## BaNiF6 (R-3m), (11-20) surface, 7.3 Å film
hybrid DFT (HSE06) results
mean nearest-neighbor separation: 1.887 angstrom
geometric slab thickness excluding atomic radii: 6.199 angstrom
min. internuclear distance: 1.743 angstrom

## ZrGe3 (Cmcm), (001) surface, 9.6 Å film
DFT (r2SCAN) results
mean nearest-neighbor separation: 2.576 angstrom
geometric slab thickness excluding atomic radii: 7.826 angstrom
min. internuclear distance: 2.467 angstrom

## monoclinic Au4Ag(110) surface (C2/m, no. 12), 10.3-Å-thick slab
DFT (r2SCAN) results
mean nearest-neighbor separation: 2.802 angstrom
geometric slab thickness excluding atomic radii: 9.341 angstrom
min. internuclear distance: 2.733 angstrom

## MnSnSb2O8 (Cmmm), (010) surface, 6.8 Å film
DFT (r2SCAN) results
remark: not the ground state
mean nearest-neighbor separation: 2.006 angstrom
geometric slab thickness excluding atomic radii: 6.295 angstrom
min. internuclear distance: 1.971 angstrom

## GeBiTe3 (P-31m), sheet, 2 layers
r2SCAN+D3(BJ) results
mean nearest-neighbor separation: 2.667 angstrom
distance between the outermost atomic planes: 11.34 angstrom
mean spacing of neighbouring layers: 7.312 angstrom

## AgBrCl (Cm), sheet, 1 layer
r2SCAN+D3(BJ) results
mean nearest-neighbor separation: 2.504 angstrom
distance between the outermost atomic planes: 3.070 angstrom
a: 3.561 angstrom
b lattice parameter: 7.352 angstrom

## orthorhombic RhPd5(010) surface (Cmmm, no. 65), 5.8-Å-thick slab
DFT (r2SCAN) results
mean nearest-neighbor separation: 2.713 angstrom
geometric slab thickness excluding atomic radii: 3.793 angstrom
min. internuclear distance: 2.713 angstrom

## monoclinic Zn2ZrF8(001) surface (C2/m, no. 12), 8.5-Å-thick slab
hybrid DFT (HSE06) results
mean nearest-neighbor separation: 1.984 angstrom
geometric slab thickness excluding atomic radii: 6.880 angstrom
min. internuclear distance: 1.915 angstrom

## Pd6SiSb2 (P-62m), (10-10) surface, 12.1 Å film
DFT (r2SCAN) results
mean nearest-neighbor separation: 2.530 angstrom
geometric slab thickness excluding atomic radii: 10.20 angstrom
min. internuclear distance: 2.394 angstrom

## tetragonal Nb2In5(100) surface (P4/mbm, no. 127), 15.0-Å-thick slab
DFT (r2SCAN) results
mean nearest-neighbor separation: 2.925 angstrom
geometric slab thickness excluding atomic radii: 14.15 angstrom
min. internuclear distance: 2.838 angstrom

## RbNa2Bi (Fm-3m), (110) surface, 14.1 Å film
hybrid DFT (HSE06) results
mean nearest-neighbor separation: 3.357 angstrom
geometric slab thickness excluding atomic radii: 12.21 angstrom
min. internuclear distance: 3.220 angstrom

## tetragonal Pt3Ni2Au(110) surface (P4/mmm, no. 123), 5.8-Å-thick slab
DFT-PBEsol results
mean nearest-neighbor separation: 2.589 angstrom
geometric slab thickness excluding atomic radii: 4.239 angstrom
min. internuclear distance: 2.523 angstrom

## rhombohedral CoPt3Ni3(11-20) surface (R3m, no. 160), 5.3-Å-thick slab
DFT-PBEsol results
mean nearest-neighbor separation: 2.409 angstrom
geometric slab thickness excluding atomic radii: 4.036 angstrom
min. internuclear distance: 2.307 angstrom

## rhombohedral RbScTe2(11-20) surface (R-3m, no. 166), 4.3-Å-thick slab
hybrid DFT (HSE06) results
mean nearest-neighbor separation: 3.037 angstrom
geometric slab thickness excluding atomic radii: 2.753 angstrom
min. internuclear distance: 2.802 angstrom

## LaPtAuSi2, (100) slab, thickness t ≈ 11 Å (ordered-cell indices), Zn substitution at the outermost Au sites
DFT-PBEsol results
mean nearest-neighbor separation: 2.590 angstrom
distance between the outermost atomic planes: 8.795 angstrom
minimum distance d_min from a substitution site to any atom in the rest of the slab: 2.496 angstrom

## BaIr2In5 (Immm), (100) surface, 8.7 Å film
DFT (r2SCAN) results
mean nearest-neighbor separation: 2.756 angstrom
geometric slab thickness excluding atomic radii: 7.281 angstrom
min. internuclear distance: 2.570 angstrom

## monoclinic Ba2Mg2ScBi4(001) surface (C2/m, no. 12), 21.6-Å-thick slab
DFT (r2SCAN) results
mean nearest-neighbor separation: 3.040 angstrom
geometric slab thickness excluding atomic radii: 19.99 angstrom
min. internuclear distance: 2.836 angstrom

## tetragonal Y2ScZn(110) surface (P4mm, no. 99), 9.7-Å-thick slab
DFT (r2SCAN) results
mean nearest-neighbor separation: 2.995 angstrom
geometric slab thickness excluding atomic radii: 7.490 angstrom
min. internuclear distance: 2.750 angstrom

## rhombohedral ordered CdS0.75Te0.25(11-20) surface (R3m, no. 160), 6.3-Å-thick slab
hybrid DFT (HSE06) results
mean nearest-neighbor separation: 2.527 angstrom
geometric slab thickness excluding atomic radii: 5.147 angstrom
min. internuclear distance: 2.461 angstrom

## Ca4S3 (R-3m), (10-11) surface, 3.4 Å film
DFT (r2SCAN) results
mean nearest-neighbor separation: 2.730 angstrom
geometric slab thickness excluding atomic radii: 2.299 angstrom
min. internuclear distance: 2.659 angstrom

## rhombohedral LaYAsSb(11-20) surface (R3m, no. 160), 6.5-Å-thick slab
DFT (r2SCAN) results
mean nearest-neighbor separation: 2.950 angstrom
geometric slab thickness excluding atomic radii: 4.830 angstrom
min. internuclear distance: 2.877 angstrom

## monoclinic CuSbS2 (copper antimony disulfide) (C2/c, no. 15), (001) facet, 10.6-Å-thick slab
DFT-PBEsol results
mean nearest-neighbor separation: 2.304 angstrom
geometric slab thickness excluding atomic radii: 8.578 angstrom
min. internuclear distance: 2.192 angstrom

## monoclinic Fe8Al2Si(100) surface (C2/m, no. 12), 15.0-Å-thick slab
DFT-PBEsol results
mean nearest-neighbor separation: 2.384 angstrom
geometric slab thickness excluding atomic radii: 14.75 angstrom
min. internuclear distance: 2.355 angstrom

## tetragonal La2Sc2Ge2N(100) surface (I4/mmm, no. 139), 4.4-Å-thick slab
DFT (r2SCAN) results
mean nearest-neighbor separation: 2.481 angstrom
geometric slab thickness excluding atomic radii: 2.473 angstrom
min. internuclear distance: 2.123 angstrom

## monoclinic Ca2SiO4 (dicalcium silicate) (C2/c, no. 15), (001) facet, 14.9-Å-thick slab
hybrid DFT (HSE06) results
mean nearest-neighbor separation: 1.824 angstrom
geometric slab thickness excluding atomic radii: 13.90 angstrom
min. internuclear distance: 1.624 angstrom

## orthorhombic TiPtGe2(010) surface (Pmc21, no. 26), 6.4-Å-thick slab
DFT (r2SCAN) results
mean nearest-neighbor separation: 2.505 angstrom
geometric slab thickness excluding atomic radii: 4.674 angstrom
min. internuclear distance: 2.435 angstrom

## orthorhombic CsGaP(100) surface (Immm, no. 71), 7.7-Å-thick slab
DFT (r2SCAN) results
mean nearest-neighbor separation: 2.648 angstrom
geometric slab thickness excluding atomic radii: 9.388 angstrom
min. internuclear distance: 2.096 angstrom

## tetragonal FeCoPt4Ni4(110) surface (P4mm, no. 99), 5.6-Å-thick slab
DFT (r2SCAN) results
mean nearest-neighbor separation: 2.524 angstrom
geometric slab thickness excluding atomic radii: 3.968 angstrom
min. internuclear distance: 2.324 angstrom

## rhombohedral TiPt2Al4(10-11) surface (R-3m, no. 166), 10.9-Å-thick slab
DFT (r2SCAN) results
mean nearest-neighbor separation: 2.525 angstrom
geometric slab thickness excluding atomic radii: 10.18 angstrom
min. internuclear distance: 2.393 angstrom

## tetragonal MgAu2Bi(110) surface (P4/mmm, no. 123), 4.8-Å-thick slab
DFT (r2SCAN) results
mean nearest-neighbor separation: 2.811 angstrom
geometric slab thickness excluding atomic radii: 2.747 angstrom
min. internuclear distance: 2.744 angstrom

## monoclinic TaNi4Ga(010) surface (C2/m, no. 12), 11.7-Å-thick slab
DFT (r2SCAN) results
mean nearest-neighbor separation: 2.502 angstrom
geometric slab thickness excluding atomic radii: 10.29 angstrom
min. internuclear distance: 2.466 angstrom

## Cu2Ge3O8 (C2/m), (100) surface, 9.6 Å film
hybrid DFT (HSE06) results
remark: not the ground state
mean nearest-neighbor separation: 1.869 angstrom
geometric slab thickness excluding atomic radii: 7.685 angstrom
min. internuclear distance: 1.824 angstrom